First-principles data

Mn3ZnC2 (space group P63/mmc), spins ferromagnetic / r²SCAN / average DOS within approximately ±0.4 eV of the Fermi level 0.420 states/eV per atom / spin polarisation near the Fermi level -28.80 % / largest local magnetic moment (spin contribution) 2.712 μB
NbTe2 (space group P6_3/mmc) / vdW-DF3-opt2 / average DOS within approximately ±0.4 eV of the Fermi level 0.680 states/eV per atom
Ba4BiO6 (space group R-3c) / MS-PBEl / average DOS within approximately ±0.4 eV of the Fermi level 0.235 states/eV per atom
Ta2IrNi8 (space group C2/m) / HSE / average DOS within approximately ±0.4 eV of the Fermi level 0.580 states/eV per atom
Ta8N (space group P4_2/mnm) / GGA-PBEsol / average DOS within approximately ±0.4 eV of the Fermi level 0.792 states/eV per atom / isotropic shear modulus μ (Hill approximation) 82.58 GPa / E_VRH 221.2 GPa / elastic modulus C11 355.3 GPa / elastic modulus C12 150.8 GPa / elastic modulus C13 182.2 GPa
NbW2MoTe8 (space group P3m1) / HSE / average DOS within approximately ±0.4 eV of the Fermi level 0.238 states/eV per atom
Cr4GaTe4Se4 (space group F-43m), on the lattice of Mo4GaTe4Se4 / GGA-PBEsol / average DOS within approximately ±0.4 eV of the Fermi level 0.572 states/eV per atom / spin polarisation near the Fermi level -22.60 % / largest local magnetic moment (spin contribution) 0.293 μB
FeCo2B (space group Pnma), +0.5% biaxial strain in the (100) plane / GGA-PBEsol / average DOS within approximately ±0.4 eV of the Fermi level 0.946 states/eV per atom / spin polarisation near the Fermi level -50.56 % / largest local magnetic moment (spin contribution) 2.271 μB / elastic strain energy 0.324 meV per atom / mean in-plane stress σ∥ (positive = tensile) 1.110 GPa
YNi4B (space group P6/mmm), +1% biaxial strain in the (0001) plane / BLYP / average DOS within approximately ±0.4 eV of the Fermi level 0.585 states/eV per atom
Au2GaSe3 (space group Cc), on the lattice of Au2GaTe3 / LDA / average DOS within approximately ±0.4 eV of the Fermi level 0.497 states/eV per atom
TaIrGe (space group P-42m) / GGA-PBEsol / average DOS within approximately ±0.4 eV of the Fermi level 0.252 states/eV per atom / isotropic shear modulus μ (Hill approximation) 72.78 GPa / E_VRH 194.6 GPa / elastic modulus C11 285.7 GPa / elastic modulus C12 160.7 GPa / elastic modulus C13 154.8 GPa
PdRu7Ge4 (space group P-3m1) / HSE / average DOS within approximately ±0.4 eV of the Fermi level 0.308 states/eV per atom / spin polarisation near the Fermi level 26.57 % / largest local magnetic moment (spin contribution) 2.112 μB
ordered Sn1.25Si0.75Pb (space group P3m1), on the lattice of Sn5Ge4Si3 / GGA-PBEsol / average DOS within approximately ±0.4 eV of the Fermi level 0.202 states/eV per atom
Mo3ReS6Te2 (space group Cm) / r2SCAN+D3(BJ) / average DOS within approximately ±0.4 eV of the Fermi level 0.234 states/eV per atom
Ba5Ga5Si (space group P-6m2) / N12 / average DOS within approximately ±0.4 eV of the Fermi level 0.450 states/eV per atom
FeMn3Pt3 (space group P1) / TASK / average DOS within approximately ±0.4 eV of the Fermi level 0.590 states/eV per atom / largest local magnetic moment (spin contribution) 4.085 μB